DFT results

| Crystal | Symmetry | Case | Functional | Result |
|---|---|---|---|---|
| Mg3H4O | Cmcm | - | r²SCAN+rVV10 | V/N 11.0 Å³ per atom |
| double perovskite neodymium magnesium titanate(10-1) | - | - | r²SCAN+rVV10 | surface energy σ 1.70 J m-2 |
| MgZn2Sb3 | P21/c | temperature: 300 | DFT (PBEsol) | lattice thermal conductivity along the most conductive direction at 300 K from the Boltzmann transport equation with PBEsol 0.88 W/m-K; κ_l,avg (300 K, isotopically pure, BTE, PBEsol) 0.81 W/m-K; τ_4ph⁻¹/τ_tot⁻¹ of heat-carrying modes (300 K, BTE, PBEsol) 20.2 %; phonon mean free path at 50% cumulative lattice thermal conductivity at 300 K (BTE, PBEsol) 35.2 nm; phonon thermal conductivity in the a direction at 300 K from the BTE with PBEsol force constants 0.81 W/m-K; κ_ph,b (300 K, PBEsol BTE) 0.79 W/m-K |
| LiMg2AlO4 | Cmmm | (021) surface | r²SCAN+rVV10 | surface energy σ 1.22 J m-2 |